{"formula": "Al_Ga-H complex near the a-Al2O3/a-InGa3Zn2O8 interface", "case": "z = 2.1 Å into amorphous InGa3Zn2O8, with z = 0 at interface 1", "xc": "HISS", "remark": "one site in one model; not checked against measurements", "energy required to remove the H atom to a free atom, with the Fermi level at the VBM of amorphous InGa3Zn2O8 [eV]": 6.18, "H binding energy with E_F at midgap of a-InGa3Zn2O8 (free-atom reference, positive = bound) [eV]": 4.28, "energy released on binding a free H atom, with the Fermi level at the conduction-band minimum of amorphous InGa3Zn2O8 [eV]": 2.37}
{"formula": "O vacancy with added H near the interface of Al2O3 on GaN(0001)", "case": "a-Al2O3/GaN(0001) Ga-face, interface 1, 0.8 Å into the a-Al2O3", "xc": "DFT-HSE06", "remark": "one site in one model; not checked against measurements", "hydrogen binding energy (positive when bound, relative to the free atom) for a charge-conserving reaction at q = +1 [eV]": 3.56, "energy released on binding a free H atom with the Fermi level at the bottom of the GaN conduction band [eV]": 2.17}
{"formula": "Al_Ga-H complex near the a-HfO2/a-InGaZnO4 interface", "case": "z = 6.4 Å into amorphous InGaZnO4, with z = 0 at interface 1", "xc": "DFT-r2SCAN", "remark": "one site in one model; not checked against measurements", "energy required to remove the H atom to a free atom, with the Fermi level at the VBM of amorphous InGaZnO4 [eV]": 4.54, "H binding energy with E_F at midgap of a-InGaZnO4 (free-atom reference, positive = bound) [eV]": 3.78, "energy released on binding a free H atom, with the Fermi level at the conduction-band minimum of amorphous InGaZnO4 [eV]": 3.03}
{"formula": "an O vacancy with added H near the interface of amorphous HfO2 on amorphous InGa3Zn2O8", "case": "0.7 Å into the amorphous InGa3Zn2O8 from interface 2", "xc": "DFT-HSE06", "remark": "one site in one model; a lower structure may be missing; the passivant doesn't stay bonded at the defect; a nearby site is lower; a lower state of another sort isn't counted; includes a wider rearrangement of the stack; its depth differs with its charge; not checked against measurements", "energy required to remove the H atom to a free atom, with the Fermi level at the VBM of amorphous InGa3Zn2O8 [eV]": 5.17, "H binding energy with E_F at midgap of a-InGa3Zn2O8 (free-atom reference, positive = bound) [eV]": 3.74, "energy released on binding a free H atom, with the Fermi level at the conduction-band minimum of amorphous InGa3Zn2O8 [eV]": 2.31}
{"formula": "an O vacancy with added H near the interface of amorphous HfO2 on amorphous In3GaZn2O8", "case": "1.2 Å into the amorphous In3GaZn2O8 from interface 1", "xc": "DFT-r2SCAN", "remark": "one site in one model; the passivant doesn't stay bonded at the defect; not checked against measurements", "hydrogen binding energy (positive when bound, relative to the free atom) for a charge-conserving reaction at q = +1 [eV]": 3.52}
{"formula": "O dangling bond (backed by one Si) with added H near the interface of SiO2 on Si(001) (model 4)", "case": "z = 3.1 Å into amorphous SiO2, with z = 0 at interface 2", "xc": "HISS", "remark": "one site in one model; a lower structure may be missing; the same calculation in HSE06 missed its lab check", "hydrogen binding energy referenced to the free atom for a Fermi level at the silicon valence band edge (positive when bound) [eV]": 4.72, "H detachment energy to a free atom (electron chemical potential at Si midgap, positive if bound) [eV]": 4.02, "E_bind (isolated H atom reference, E_F = E_CBM(Si), > 0 if bound) [eV]": 3.31}
{"formula": "oxygen vacancy with incorporated hydrogen near the interface of amorphous SiO2 on amorphous InGaZnO4, model 2", "case": "z = 5.7 Å into amorphous SiO2, with z = 0 at interface 2", "xc": "DFT-r2SCAN", "remark": "one site in one model; the passivant doesn't stay bonded at the defect; its depth differs with its charge; not checked against measurements", "energy required to remove the H atom to a free atom, with the Fermi level at the VBM of amorphous InGaZnO4 [eV]": 4.03, "H binding energy with E_F at midgap of a-InGaZnO4 (free-atom reference, positive = bound) [eV]": 3.27}
{"formula": "near-interface O vacancy with H incorporated in an amorphous Al2O3/bixbyite In2O3(001) stack", "case": "z = 5.2 Å into amorphous Al2O3, with z = 0 at interface 1", "xc": "DFT-r2SCAN", "remark": "one site in one model; a nearby site is lower; a lower state of another sort isn't counted; a lower structure may be missing; the passivant doesn't stay bonded at the defect; includes a wider rearrangement of the stack; not checked against measurements", "hydrogen binding energy (positive when bound, relative to the free atom) for a charge-conserving reaction at q = +2 [eV]": 2.96, "E_b(H) (isolated-atom reference, E_F = E_V of bixbyite In2O3, positive if bound) [eV]": 8.06, "energy cost of removing the bound H as a free atom with E_F at mid-gap of bixbyite-phase In2O3 [eV]": 7.23, "H removal energy referenced to the free atom at E_F = E_v + E_g of bixbyite In2O3 (positive if bound) [eV]": 6.40}
{"formula": "an O vacancy with added H near the interface of amorphous HfO2 on amorphous In2O3", "case": "6.5 Å into the amorphous In2O3 from interface 1", "xc": "DFT-HSE06", "remark": "one site in one model; not checked against measurements", "hydrogen binding energy (positive when bound, relative to the free atom) for a charge-conserving reaction at q = +1 [eV]": 2.83}
{"formula": "Al on Ga's site with added H near the interface of amorphous Al2O3 on amorphous InGaZnO4", "case": "0.4 Å into the amorphous InGaZnO4 from interface 1", "xc": "HISS", "remark": "one site in one model; not checked against measurements", "energy required to remove the H atom to a free atom, with the Fermi level at the VBM of amorphous InGaZnO4 [eV]": 6.54, "H binding energy with E_F at midgap of a-InGaZnO4 (free-atom reference, positive = bound) [eV]": 4.76, "energy released on binding a free H atom, with the Fermi level at the conduction-band minimum of amorphous InGaZnO4 [eV]": 2.98}
{"formula": "V_O–H complex near the a-Al2O3/a-In3GaZn2O8 interface", "case": "z = 0.4 Å into amorphous Al2O3, with z = 0 at interface 2", "xc": "DFT-HSE06", "remark": "one site in one model; a nearby site is lower; a lower state of another sort isn't counted; includes a wider rearrangement of the stack; a lower structure may be missing; not checked against measurements", "energy released on binding a free H atom, with the Fermi level at the conduction-band minimum of amorphous In3GaZn2O8 [eV]": 2.32}
{"formula": "a Si dangling bond (backed by one Ge, one O and one Si) with added H near the interface of HfO2/SiO2 on Si0.5Ge0.5(001) strained to Si", "case": "0.4 Å into the Si0.5Ge0.5 from interface 4, the lower (001) face of Si0.5Ge0.5 against SiO2", "xc": "HISS", "remark": "one site in one model; a lower structure may be missing; the same calculation in HSE06 missed its lab check", "hydrogen binding energy (positive when bound, relative to the free atom) for a charge-conserving reaction at q = 0 [eV]": 3.71, "H binding energy E_b (free-atom reference, E_F at the Si0.5Ge0.5 VBM, positive = bound) [eV]": 3.71, "binding energy relative to an isolated H atom with the Fermi level at midgap of Si0.5Ge0.5 (positive = bound) [eV]": 3.71, "energy released on binding a free H atom with the Fermi level at the bottom of the Si0.5Ge0.5 conduction band [eV]": 3.57}